{"formula": "LaSiP3", "sg": "P21/c", "case": "(010) surface, ending in P over La", "xc": "r2SCAN meta-GGA", "surface energy [J/m2]": 0.9}
{"formula": "rhombohedral CrScN2", "sg": "No. 166", "case": "(10-11) slab, outermost layer a half-occupied layer of N, subsurface a half-occupied layer of Cr, a half-occupied layer of N and Sc", "xc": "r2SCAN meta-GGA", "surface energy [J/m2]": 2.9}
{"formula": "trigonal AlGeO3", "sg": "No. 162", "case": "(11-20) slab, outermost layer 2 O, subsurface O", "xc": "r2SCAN meta-GGA", "surface energy [J/m2]": 1.6}
{"formula": "orthorhombic Ta2Mn3S8", "sg": "No. 55", "case": "(100) slab, outermost layer S, subsurface Mn, S, S, Ta and S", "xc": "r2SCAN meta-GGA", "surface energy [J/m2]": 0.2}
{"formula": "monoclinic Cr2CoSe4", "sg": "No. 12", "case": "(20-1) slab, outermost layer Se, subsurface Cr", "xc": "r2SCAN meta-GGA", "surface energy [J/m2]": 0.4}
{"formula": "hexagonal Sc2H3P3O9", "sg": "No. 176", "case": "(10-10) slab, outermost layer H, subsurface P", "xc": "r2SCAN meta-GGA", "surface energy [J/m2]": 0.5}
{"formula": "popovite (Cu5O10As2)", "case": "(001) slab, outermost layer Cu, subsurface O", "xc": "r2SCAN meta-GGA", "surface energy [J/m2]": 0.7}
{"formula": "orthorhombic Gd4GeO8", "sg": "No. 62", "case": "(100) slab, outermost layer 2 O, subsurface Gd and Ge", "xc": "r2SCAN meta-GGA", "surface energy [J/m2]": 0.8}
{"formula": "orthorhombic CdYbNa2Sb2", "sg": "No. 26", "case": "(010) slab, outermost layer Na, subsurface Sb", "xc": "r2SCAN+rVV10", "surface energy [J/m2]": 0.4}
{"formula": "orthorhombic PbS", "sg": "No. 62", "case": "(011) slab, outermost layer S, subsurface Pb", "xc": "r2SCAN+rVV10", "surface energy [J/m2]": 0.4}
{"formula": "fcc Ag", "case": "(110) slab, outermost layer Ag, subsurface Ag", "xc": "r2SCAN meta-GGA", "surface energy [J/m2]": 1.1, "observed": "Ag (Fm-3m): mean surface energy = 1.14 J/m² (crystal-vapor)"}
{"formula": "hexagonal Mo4Zr9B", "sg": "No. 194", "case": "(0001) slab, outermost layer a half-occupied layer of Mo, subsurface 3 Zr", "xc": "r2SCAN meta-GGA", "surface energy [J/m2]": 2.3}
{"formula": "tetragonal RuNb8", "sg": "No. 139", "case": "(101) slab, outermost layer 3 Nb, subsurface Nb2Ru", "xc": "r2SCAN meta-GGA", "surface energy [J/m2]": 2.6}
{"formula": "beta-V4As3", "case": "(10-1) slab, outermost layer As, subsurface V and VAs", "xc": "r2SCAN meta-GGA", "surface energy [J/m2]": 1.4}
{"formula": "hcp Ni", "case": "(0001) slab, outermost layer Ni, subsurface Ni", "xc": "r2SCAN meta-GGA", "surface energy [J/m2]": 2.0, "observed": "Ni (Fm-3m): mean surface energy = 1.82 J/m²"}
{"formula": "berthierite (FeSb2S4)", "case": "(001) slab, outermost layer S, subsurface S and Fe", "xc": "r2SCAN meta-GGA", "surface energy [J/m2]": 0.2}
{"formula": "α-NaNH2", "sg": "No. 70", "case": "(101) slab, outermost layer H, subsurface Na", "xc": "r2SCAN meta-GGA", "surface energy [J/m2]": 0.1}
{"formula": "Li8PbO6", "sg": "R-3", "case": "(0001) surface, ending in 3 Li over 3 O", "xc": "r2SCAN meta-GGA", "surface energy [J/m2]": 0.6}
{"formula": "brookite (TiO2)", "case": "(010) slab, outermost layer O, subsurface Ti", "xc": "r2SCAN meta-GGA", "surface energy [J/m2]": 1.1, "observed": "TiO2 (brookite, Pbca): mean surface energy = 1 J/m² (calorimetry)"}
{"formula": "orthorhombic In2SiF6", "sg": "No. 69", "case": "(010) slab, outermost layer 2 F, subsurface In2SiF2", "xc": "r2SCAN+rVV10", "surface energy [J/m2]": 0.3}
{"formula": "D019 Ti3In", "sg": "P63/mmc", "case": "(0001) surface, ending in Ti3In over Ti3In", "xc": "r2SCAN meta-GGA", "surface energy [J/m2]": 1.9}
{"formula": "tetragonal Ga5FeU", "sg": "No. 123", "case": "(112) slab, outermost layer 2 Ga, subsurface UFeGa", "xc": "r2SCAN meta-GGA", "surface energy [J/m2]": 1.5}
{"formula": "CaSc4Pd5", "sg": "P4/mmm", "case": "(101) surface, ending in Sc over Pd", "xc": "r2SCAN meta-GGA", "surface energy [J/m2]": 1.6}
{"formula": "tetragonal GaMgN", "sg": "No. 129", "case": "(110) slab, outermost layer GaMgN, subsurface GaMgN", "xc": "r2SCAN meta-GGA", "surface energy [J/m2]": 0.7}